the Fe3CoNi3 (100) surface in Imm2, No. 44 (slab thickness = 6.2 Å) was studied in GGA-PBEsol, where its specific surface energy equals 2.73 J m-2.
Within PET-MAD-S 1.6 (machine-learned potential), the Hf2Nb3 (010) surface in Fmmm, No. 69 (slab thickness = 4.9 Å) is found to have a specific surface energy of 1.92 J m-2.
Within MACE-MPA-0 (machine-learned potential), the TiSnO4 (010) surface in Cmmm, No. 65 (slab thickness = 6.7 Å) is found to have a specific surface energy of 0.60 J m-2.
the NiFe (11-20) surface in R-3m, No. 166 (slab thickness = 7.4 Å) was studied in EAM (force field), where its specific surface energy equals 1.89 J m-2.
Within DFT-LDA, the LaFe2Si2 (100) surface in I4/mmm, No. 139 (slab thickness = 6.1 Å) (remark: doubtful) is found to have a specific surface energy of 2.41 J m-2.
the Sn2Sb2Se5 (010) surface in Cm, No. 8 (slab thickness = 5.9 Å) was studied in WC, where its specific surface energy equals 0.18 J m-2.
The (001) surface of LiAlO2 in P41212 (4.7 Å film) was studied in PET-MAD-S 1.6 (machine-learned potential), where its specific surface energy equals 1.82 J m-2.
the WTiO4 (100) surface in Pmn21, No. 31 (slab thickness = 4.3 Å) was studied in r²SCAN, where its specific surface energy equals 1.63 J m-2.